r²SCAN gives monoclinic intermetallic Mg7Ni2Cu2 (C2/m, monoclinic) an occupation n_3d per Ni atom of 9.1, a barycentre of the filled part of the Ni 3d band referenced to the Fermi energy of -1.37 eV, an occupation n_3d per Cu atom of 9.8 and a barycentre of the filled part of the Cu 3d band referenced to the Fermi energy of -3.21 eV. r²SCAN gives hexagonal europium palladium silicide (Eu2PdSi3) (P6/mmm, hexagonal) an occupation n_5d per Eu atom of 1.7, a barycentre of the filled part of the Eu 5d band referenced to the Fermi energy of -2.96 eV, an occupation n_4f per Eu atom of 6.8, a barycentre of the filled part of the Eu 4f band referenced to the Fermi energy of -0.29 eV, an occupation n_4d per Pd atom of 9.3 and a barycentre of the filled part of the Pd 4d band referenced to the Fermi energy of -3.49 eV. r²SCAN gives monoclinic MgAgP2O7 (C2, monoclinic) an occupation n_4d per Ag atom of 9.4, a centre of gravity of the occupied Ag 4d states with respect to the top of the valence band of -2.45 eV, an occupation n_3p per P atom of 1.1, a centre of gravity of the occupied P 3p states with respect to the top of the valence band of -5.61 eV, an occupation n_2p per O atom of 5.1 and a centre of gravity of the occupied O 2p states with respect to the top of the valence band of -3.25 eV. r²SCAN predicts that Mg2Co3Si (P63/mmc) has an occupation n_3d per Co atom of 7.9, a barycentre of the filled part of the Co 3d band referenced to the Fermi energy of -2.62 eV, an occupation n_3p per Si atom of 3.6 and a barycentre of the filled part of the Si 3p band referenced to the Fermi energy of -4.11 eV. r²SCAN gives tetragonal intermetallic Ti4MoGa3 (I4/mmm, tetragonal) an occupation n_4p per Ga atom of 2.5 and a barycentre of the filled part of the Ga 4p band referenced to the Fermi energy of -3.22 eV. r²SCAN predicts that cubic potassium platinum protactinium oxide (K2PtPaO6) (Fm-3m, cubic) has an occupation n_5f per Pa atom of 1.6, a barycentre of the filled part of the Pa 5f band referenced to the Fermi energy of -2.22 eV, an occupation n_2p per O atom of 4.8 and a barycentre of the filled part of the O 2p band referenced to the Fermi energy of -2.55 eV. r2SCAN+rVV10 gives monoclinic Sr6PN (C2/m, monoclinic) an occupation n_3p per P atom of 5.0, a barycentre of the filled part of the P 3p band referenced to the Fermi energy of -2.14 eV, an occupation n_2p per N atom of 4.9 and a barycentre of the filled part of the N 2p band referenced to the Fermi energy of -2.08 eV. r²SCAN predicts that orthorhombic intermetallic CaCuZn4 (Pmma, orthorhombic) has an occupation n_3d per Cu atom of 9.8, a barycentre of the filled part of the Cu 3d band referenced to the Fermi energy of -3.54 eV, an occupation n_3d per Zn atom of 10 and a barycentre of the filled part of the Zn 3d band referenced to the Fermi energy of -7.43 eV. r2SCAN+U predicts that rhombohedral Ni3Cr2TiP6O24 (R3, rhombohedral) has an occupation n_3p per P atom of 1.0, a barycentre of the filled part of the P 3p band referenced to the Fermi energy of -5.66 eV, an occupation n_2p per O atom of 5.0 and a barycentre of the filled part of the O 2p band referenced to the Fermi energy of -3.51 eV. r2SCAN+U+rVV10 predicts that monoclinic C6H13Cl2Fe2NO11 (Cc, monoclinic) has an occupation n_2p per N atom of 3.9, a centre of gravity of the occupied N 2p states with respect to the top of the valence band of -6.44 eV, an occupation n_1s per H atom of 0.5, a centre of gravity of the occupied H 1s states with respect to the top of the valence band of -5.12 eV, an occupation n_3d per Fe atom of 5.7 and a centre of gravity of the occupied Fe 3d states with respect to the top of the valence band of -5.49 eV. r²SCAN predicts that tetragonal Cr3Sr2As2O2 (I4/mmm, tetragonal) has an occupation n_3d per Cr atom of 4.8, a barycentre of the filled part of the Cr 3d band referenced to the Fermi energy of -2.01 eV, an occupation n_4s per As atom of 1.7, a barycentre of the filled part of the As 4s band referenced to the Fermi energy of -11.13 eV, an occupation n_4p per As atom of 4.2 and a barycentre of the filled part of the As 4p band referenced to the Fermi energy of -3.11 eV. r²SCAN gives orthorhombic dysprosium iridium boride (DyIr2B2) (Fddd, orthorhombic) an occupation n_5d per Dy atom of 1.9, a barycentre of the filled part of the Dy 5d band referenced to the Fermi energy of -3.51 eV, an occupation n_5d per Ir atom of 7.8, a barycentre of the filled part of the Ir 5d band referenced to the Fermi energy of -4.22 eV, an occupation n_2p per B atom of 2.5 and a barycentre of the filled part of the B 2p band referenced to the Fermi energy of -4.67 eV. r²SCAN gives monoclinic intermetallic Sr3Ag4Au2 (C2/m, monoclinic) an occupation n_4d per Ag atom of 9.9, a barycentre of the filled part of the Ag 4d band referenced to the Fermi energy of -4.95 eV, an occupation n_5d per Au atom of 9.9 and a barycentre of the filled part of the Au 5d band referenced to the Fermi energy of -4.50 eV. r²SCAN predicts that monoclinic barium rhodium platinum antimonide (Ba8RhPt2Sb) (P2/m, monoclinic) has an occupation n_5s per Sb atom of 1.9, a barycentre of the filled part of the Sb 5s band referenced to the Fermi energy of -8.65 eV, an occupation n_5p per Sb atom of 4.9 and a barycentre of the filled part of the Sb 5p band referenced to the Fermi energy of -1.85 eV. r2SCAN+U gives monoclinic strontium cerium titanium oxide (Sr3CeTi4O12) (Pm, monoclinic) an occupation n_2p per O atom of 5.0 and a barycentre of the filled part of the O 2p band referenced to the Fermi energy of -5.31 eV. r²SCAN predicts that CaPdPtAl2 (P4/nmm) has an occupation n_4d per Pd atom of 9.4, a barycentre of the filled part of the Pd 4d band referenced to the Fermi energy of -3.77 eV, an occupation n_5d per Pt atom of 9.2, a barycentre of the filled part of the Pt 5d band referenced to the Fermi energy of -3.96 eV, an occupation n_3p per Al atom of 2.3 and a barycentre of the filled part of the Al 3p band referenced to the Fermi energy of -3.26 eV. r²SCAN predicts that Cu3AsSe2S2 (C2) has an occupation n_3d per Cu atom of 9.7, a barycentre of the filled part of the Cu 3d band referenced to the Fermi energy of -2.41 eV, an occupation n_4s per As atom of 1.6, a barycentre of the filled part of the As 4s band referenced to the Fermi energy of -12.72 eV, an occupation n_4p per As atom of 2.8 and an occupation n_4p per Se atom of 4.6. r²SCAN gives NaZn(CO3)(OH) (Pc) an occupation n_3d per Zn atom of 9.9, a centre of gravity of the occupied Zn 3d states with respect to the top of the valence band of -4.24 eV, an occupation n_1s per H atom of 0.3, a centre of gravity of the occupied H 1s states with respect to the top of the valence band of -6.45 eV, an occupation n_2p per C atom of 1.4 and a centre of gravity of the occupied C 2p states with respect to the top of the valence band of -6.11 eV. r²SCAN predicts that Sr3Ag4Sn2 (C2/m) has an occupation n_4d per Ag atom of 9.9, a barycentre of the filled part of the Ag 4d band referenced to the Fermi energy of -4.79 eV, an occupation n_5s per Sn atom of 1.7, a barycentre of the filled part of the Sn 5s band referenced to the Fermi energy of -7.13 eV, an occupation n_5p per Sn atom of 3.7 and a barycentre of the filled part of the Sn 5p band referenced to the Fermi energy of -1.79 eV. r²SCAN gives Ni4RuZn5 (Pmmm) an occupation n_3d per Ni atom of 9.1, a barycentre of the filled part of the Ni 3d band referenced to the Fermi energy of -1.74 eV, an occupation n_4d per Ru atom of 7.7, a barycentre of the filled part of the Ru 4d band referenced to the Fermi energy of -2.18 eV, an occupation n_3d per Zn atom of 10 and a barycentre of the filled part of the Zn 3d band referenced to the Fermi energy of -7.33 eV. r²SCAN gives rhombohedral Ta3SbP6O24 (R3, rhombohedral) an occupation n_5d per Ta atom of 2.3, a centre of gravity of the occupied Ta 5d states with respect to the top of the valence band of -6.19 eV, an occupation n_5s per Sb atom of 1.8, a centre of gravity of the occupied Sb 5s states with respect to the top of the valence band of -5.28 eV, an occupation n_5p per Sb atom of 1.2 and a centre of gravity of the occupied Sb 5p states with respect to the top of the valence band of -6.12 eV. r2SCAN+rVV10 predicts that monoclinic Ca4SbI5 (C2/m, monoclinic) has an occupation n_5s per Sb atom of 1.8, a centre of gravity of the occupied Sb 5s states with respect to the top of the valence band of -8.00 eV, an occupation n_5p per Sb atom of 5.1, a centre of gravity of the occupied Sb 5p states with respect to the top of the valence band of -0.91 eV, an occupation n_5p per I atom of 5.7 and a centre of gravity of the occupied I 5p states with respect to the top of the valence band of -3.19 eV. r²SCAN predicts that orthorhombic Al2GaPtSc3Ge2 (Amm2, orthorhombic) has an occupation n_4p per Ge atom of 3.2 and a barycentre of the filled part of the Ge 4p band referenced to the Fermi energy of -3.62 eV. r2SCAN+rVV10 gives monoclinic cesium barium cadmium bromide (Cs2BaCdBr6) (P2_1/c, monoclinic) an occupation n_4p per Br atom of 5.7 and a centre of gravity of the occupied Br 4p states with respect to the top of the valence band of -0.75 eV.